Computed values

Within PBEsol, lithium aluminum diselenide (LiAlSe2) in I-42d is found to have a lowest ω_opt(Γ) (< 0 if imaginary) of 71.90 1/cm, a mean electronic dielectric constant ε_∞ of 5.111, a zero-frequency electronic refractive index (directional average) of 2.261 and a linear birefringence (e-ray index minus o-ray index) of 0.051.
manganese nickel indium nitride (MnNi2InN) in P4/mmm was studied in MACE-MPA-0 (machine-learned potential), where its lowest ω_opt(Γ) (< 0 if imaginary) equals 88.59 1/cm.
Within PET-OMAD-S (machine-learned potential), Ta15Ru in Pm-3m is found to have a lowest ω_opt(Γ) (< 0 if imaginary) of 78.61 1/cm.
NaSb3O4Br2 in Amm2 was studied in MACE-MPA-0 (machine-learned potential), where its lowest ω_opt(Γ) (< 0 if imaginary) equals 50.56 1/cm.
the Ta-Mo-W-Cu compound Ta6MoW4Cu in Imm2 was studied in MACE-MPA-0 (machine-learned potential), where its lowest ω_opt(Γ) (< 0 if imaginary) equals 96.44 1/cm.
Within PBEsol, the Fr-Cu-Ag-Bi compound Fr3CuAg2Bi2 in C2/m is found to have a lowest ω_opt(Γ) (< 0 if imaginary) of -28.39 1/cm.
the V-Al compound V2Al in I4/mcm was studied in r2SCAN (remark: doubtful), where its lowest ω_opt(Γ) (< 0 if imaginary) equals 101.0 1/cm.
InGeTe3 in R-3 was studied in PET-MAD-S 1.6+D3(BJ) (machine-learned potential), where its lowest ω_opt(Γ) (< 0 if imaginary) equals 39.43 1/cm.
Within PET-OMat-S+D3(BJ) (machine-learned potential), C26H10N4 in P-1 is found to have a lowest ω_opt(Γ) (< 0 if imaginary) of 56.40 1/cm.
Within PET-MAD-S 1.6 (machine-learned potential), cesium thallium antimonide (Cs4TlSb3) in Pmm2 is found to have a lowest ω_opt(Γ) (< 0 if imaginary) of 12.81 1/cm.
the Ti-Li-Pd-Zn compound Ti8LiPdZn2 in I4/mmm was studied in PBEsol, where its lowest ω_opt(Γ) (< 0 if imaginary) equals 67.67 1/cm.
In6Ga2N in Fm-3m was studied in PBEsol, where its lowest ω_opt(Γ) (< 0 if imaginary) equals -40.93 1/cm.